With DFT (LDA), we obtain for a neutral Ga vacancy (site 1 of 2) in In3GaSe4 (space group P1) (32-atom cell, from the pure elements) (remark: doubtful: it includes the strain energy of another functional's geometry) a formation energy of 2.40 eV.